{"compound": "the reaction Rh(C2H4)2(acac)* → Rh(C2H4)(acac)* + C2H4* on Rh(111) precovered with 6.4 CH3 per nm²", "system": "1.57 nm² cell, acac: acetylacetonate", "method": "r2SCAN+rVV10//rev-vdW-DF2", "remark": "the same calculation in rev-vdW-DF2 missed its lab check on clean surfaces' barriers; a lower path may have been missed; DFT didn't follow the whole path; the slab's lower magnetic state isn't used", "intrinsic activation energy of the surface step, from the adsorbed reactant [eV]": 1.13, "saddle-point energy with respect to the gaseous reactant [eV]": 0.10}
{"compound": "the reaction MoCl4* → MoCl3* + Cl* on Mo(321) precovered with 5.4 Si per nm²", "system": "1.11 nm² cell", "method": "RPBE//rev-vdW-DF2", "remark": "it may split as it lands; the top lies below the separated reactants or products", "intrinsic activation energy of the surface step, from the adsorbed reactant [eV]": -0.01}
{"compound": "decomposition of chemisorbed or physisorbed CH3CH(CH3)N to surface-bound CH3CH(CH2)N and H on Co/Si-terminated CoSi2(110)", "method": "r2SCAN+rVV10//rev-vdW-DF2", "remark": "the same calculation in rev-vdW-DF2 missed its lab check", "intrinsic activation energy of the surface step, from the adsorbed reactant [eV]": 1.17}
{"compound": "reaction Ir(EtCp)(chd)* → Ir(chd)* + (EtCp)* on Ir(111) precovered with 3.7 NH per nm²", "system": "1.61 nm² cell, chd: 1,3-cyclohexadiene", "method": "optB88-vdW//rev-vdW-DF2", "remark": "the same calculation in rev-vdW-DF2 missed its lab check on clean surfaces' barriers; the layer has a lower arrangement that the search missed; the search may have missed a lower arrangement of the layer; DFT didn't follow the whole path; the saddle is mainly another motion than the bond's breaking", "intrinsic activation energy of the surface step, from the adsorbed reactant [eV]": 1.26}